{"formula": "Ga4 Nb3 O16 Ta1", "sg": "C2, #5", "xc": "DFT-HSE06", "mixing energy relative to GaTaO4 and GaNbO4 in the P2/c structure [meV atom⁻¹]": -0.167}